First-principles data

| Formula | Symmetry | System | Theory | Work function [eV] |
|---|---|---|---|---|
| Ba2Au6Ge3 | P-62m | (10-10) surface, 6.8 Å film | GGA-PBEsol | 3.12 |